Calculated properties

crystal & space group & system & functional & result \\
\hline
BN & F-43m & Cu on B's site & DD-RSH-CAM & closest copper–nitrogen distance, charge state +1 1.78 Å; off-center displacement of Cu (charge state +1) 0.02 Å; closest copper–nitrogen distance, charge state 0 1.77 Å; off-center displacement of Cu (charge state 0) 0.08 Å; closest copper–nitrogen distance, charge state -1 1.80 Å; off-center displacement of Cu (charge state -1) 0.01 Å \\
Al$_{3}$YN$_{4}$ & Cm, No. 8 & Cu-on-Al substitution (Cu$_\text{Al}$), an ordered alloy, on the 2a site with 4 N neighbours at a mean 1.96 Å & r2SCAN & closest copper–nitrogen distance, charge state +4 1.85 Å; off-center displacement of Cu (charge state +4) 0.76 Å; closest copper–nitrogen distance, charge state +3 1.86 Å; off-center displacement of Cu (charge state +3) 0.64 Å; closest copper–nitrogen distance, charge state -1 1.94 Å; off-center displacement of Cu (charge state -1) 0.54 Å \\